First-principles data

Mg2CuO3 [P-3m1] by MACE-MPA-0 (machine-learned potential) -> formation energy -2.01 eV per atom
LaCu2Ge2 [#139] by LAK (remark: doubtful: it includes the strain energy of another functional's geometry) -> formation energy -0.55 eV per atom
CoTi2 [#225] by MACE-MPA-0 (machine-learned potential) -> formation energy -0.06 eV per atom
Ca2OI2 [#65] by r2SCAN+D3(BJ) (remark: doubtful: it includes the strain energy of another functional's geometry) -> formation energy -2.25 eV per atom